Task: estimate the r2SCAN+rVV10 result for Ta(111) deposited on cubic HfO<sub>2</sub>(111) (remark: this method failed a lab check: work of separation).
Answer: ideal work of separation (W<sub>sep</sub>) 2.06 J m⁻²